formula, symmetry, theory, average volume per atom [A^3/atom]
PbS2, P63mc, r2SCAN+rVV10, 24.2